Simulation summary

gas-phase reaction Co(thd)3 → Co(thd)2 + thd, thd: 2,2,6,6-tetramethyl-3,5-heptanedionato; PBE0-D3(BJ) (remark: not checked against measurements; the functionals disagree widely); ΔH_diss(298 K) of the bond: 192.7 kJ mol⁻¹; reaction entropy ΔS_r (298 K, 1 bar): 270 J/(mol K)
the gas-phase protolysis RhCl3 + HCOOH → Rh(HCOO)Cl2 + HCl; transition-state theory with Eckart tunneling on PW6B95-D3(BJ)//ωB97X-D3(BJ) (remark: the same calculation in ωB97M-V missed its lab check on rates; a ground state's spin is unsure; needs a change of spin, so may be far slower; overstated, as the saddle lies below the reactants); log10 of the singlet-channel high-pressure limiting rate coefficient in cm³ molecule⁻¹ s⁻¹ at 100 °C: -13.4; log10 of the singlet-channel high-pressure limiting rate coefficient in cm³ molecule⁻¹ s⁻¹ at 200 °C: -13.6; log10 of the singlet-channel high-pressure limiting rate coefficient in cm³ molecule⁻¹ s⁻¹ at 300 °C: -13.8; log10 of the singlet-channel high-pressure limiting rate coefficient in cm³ molecule⁻¹ s⁻¹ at 400 °C: -13.8
reaction TiHF⁺(g) → TiF(g) + H⁺(g); ωB97M-V//ωB97X-D3(BJ) (remark: not checked against measurements); ΔE_diss(0 K): 8.70 eV
4H-silicon carbide in P6_3mc, hexagonal, carbon–aluminum complex (C_{i}–Al_{Si}), 4H polytype, charge 0, spin 1/2, on the quasi-cubic site of Si, about Cs symmetry, nucleus: Si with 5 C at 1.84 to 1.98 Å, 1.98 Å from the atom with the most spin; DD-PBE0 on HSE06 geometries (remark: the isotropic part lacks core polarization); Fermi-contact hyperfine coupling a for silicon-29: 25.9 MHz; b(²⁹Si) (A∥ = a + 2b): 1.63 MHz
Rh2Sb in Pnma, r2SCAN structure, axes b < a < c; PBEsol + Boltzmann transport with a constant relaxation time (remark: the same calculation in r2SCAN missed its lab check on Hall coefficients for a constant mean free path); normal Hall coefficient at 295 K (low field along a, negative for n-type conduction): -0.396 ×10⁻¹⁰ m³/C; weak-field ordinary Hall coefficient at 295 K with the magnetic field along the b axis: 7.91 ×10⁻¹⁰ m³/C; 295 K low-field ordinary Hall coefficient (B along c, electrons negative, holes positive): 4.42 ×10⁻¹⁰ m³/C; direction-averaged initial slope dρ_H/dB of the ordinary Hall resistivity at 295 K (negative if electron-like): 3.98 ×10⁻¹⁰ m³/C
polar Pca2₁ phase of Hf0.5Zr0.5O2 with 25 cat.% Ti, stress-free, one quasi-random Hf12Zr12Ti8O64 cell, uniform polarization reversal with oxygen crossing the cation planes, through Pbcm; r2SCAN+rVV10; mean anion displacement relative to the cations: 0.720 Å; average dynamical charge per anion along the switching path: -2.03 e
clean Si0.5Ge0.5(001)-2×1, band of the Si-H stretch of SiH3 bonded to Si (one mode per cell) at the reacting site after the step SiH4(g) → SiH3* + H* (at the two atoms of one dimer (bare Si and bare Si)), 2.5 nm² cell; r2SCAN+rVV10 (remark: the product may have lower forms); ν̃_harm: 2206 1/cm; anharmonic vibrational frequency in the Morse approximation: 2129 1/cm; vibrational wavenumber in the harmonic approximation with hydrogen exchanged for deuterium: 1593 1/cm
amorphous GaZnO_x (Ga/Zn = 1/2), O atom (neighbours Ga at 1.87 Å (which has 4 O), Ga at 1.87 Å (4 O), Ga at 1.91 Å (3 O); 3.04 Å from the defect) at an O vacancy holding one H (charge 0; as H on metal; the missing O was bonded to 1 Ga and 3 Zn; nearest metals Ga at 2.0 Å, Zn at 2.0 Å, Zn at 2.3 Å, Zn at 2.6 Å and Ga at 3.5 Å); HSE06 on r2SCAN geometries (remark: a learned potential made the glass; this form is never the stable one in HSE06); local s spin magnetization inside the PAW sphere: 0.010 electrons; atomic p spin population (PAW sphere): 0.043 electrons
hydrogenated amorphous silicon carbonitride (SiCN:H) with 39% H (modelled as Si36N22C28H54), reaction Si-N + H2S → Si-SH + H-N of one molecule with one Si-N bond, mean over 3 typical bonds; r2SCAN+rVV10 (remark: this method missed its lab check on reaction energies; the glass is a bond-switching model; many such bonds gave no path; at some sites the attacked bond doesn't fully break; at some sites it includes a lasting rearrangement of the glass); energy change on reaction, starting from the free gas and the gas-free glass (negative when favoured): 0.43 eV
AlN (wurtzite), Mg content 8.33% and Ti content 8.33% of cation sites, stress-free, one quasi-random Al40Mg4Ti4N48 cell; HSE06 (remark: the same calculation in r2SCAN+rVV10 missed its lab check); kt²: 10.2 %
pristine β-Ga2O3(010), reaction Ga(acnac)2* + Hacnac(g) → Ga(acnac)3* + H* (on O) (acnac = 4-iminopent-2-en-2-olate) at a top Ga atom (originally bonded to 3 O), 1.37 nm² cell; r2SCAN+rVV10 (remark: not checked against measurements; a state may be metastable; crowded by its periodic images; the surface is metastable, as it has a lower form); reaction energy of ligand uptake: -1.08 eV
Hf(OtBu)4 adsorbed on amorphous Si3N4 with 4.3 NH2 and 4.3 NH per nm², coverage 0.43 per nm², intact; HSE06-D3//r2SCAN+rVV10 (remark: not checked against measurements; one small patch, and a learned potential made the glass; the surface is metastable, as it has a lower form); adsorption energy, defined as E(adsorbate/surface) − E(surface) − E(free adsorbate): -1.25 eV
CHOH adsorbed on Ru/Si-terminated CsCl-type RuSi(110); r2SCAN+rVV10//rev-vdW-DF2 (remark: the same calculation in rev-vdW-DF2 missed its lab check); formation energy referenced to gas-phase CH4, H2O and H2: 1.82 eV
layered hexagonal AlN alloyed with Sc (25% of the cation sublattice), flat layers imposed, clamped to the wurtzite phase's (0001) plane at +2% biaxial strain, one quasi-random Al36Sc12N48 cell; PBEsol (remark: not checked against measurements); energy above the wurtzite film: 118.8 meV per formula unit
Zn vacancy with added H near the interface of amorphous HfO2 on amorphous InGaZn4O7, 2.2 Å into the amorphous InGaZn4O7 from interface 1; HSE06 (remark: one site in one model; the passivant doesn't stay bonded at the defect; the defect moves or rebonds away from this site; includes a wider rearrangement of the stack; its depth differs with its charge; this method missed its lab check); ε(+2/-1) − E_VBM, a-InGaZn4O7: 1.32 eV
hydroxylated α-cristobalite SiO2(101) with 4.9 single silanols per nm², reaction O-H* + Si(nPr)Cl3 → O-Si(nPr)Cl2* + HCl (first ligand exchange), 1.63 nm² cell; r2SCAN+rVV10; Bader charge of the reacting O atom at the transition state: -1.55 e; Bader charge of the reacting H atom at the transition state: 0.66 e; Bader charge of the reacting Si atom at the transition state: 2.95 e; Bader charge of the reacting Cl atom at the transition state: -0.73 e